First-principles data

| formula | system | theory | remark | calculated Si p in-gap level position (majority spin, mean) relative to the valence band maximum [eV] | calculated lower edge of the majority-spin Si p in-gap level relative to the valence band maximum [eV] | calculated upper edge of the majority-spin Si p in-gap level relative to the VBM [eV] | occupation of the in-gap majority-spin Si p state [%] | Si-projected weight of the majority-spin Si p level within the bandgap [%] |
|---|---|---|---|---|---|---|---|---|
| silicon-doped cubic BN (space group F-43m), 1.56% N-site substitution, 1.3×10²¹ cm⁻³ | periodically repeated neutral impurity with 3m point symmetry, at the pure host's r2SCAN lattice constants, SOC not included | LAK on r2SCAN geometries | not checked against measurements; another form is close in energy, and other methods may prefer it | 1.63 | 1.49 | 1.81 | 100 | 26 |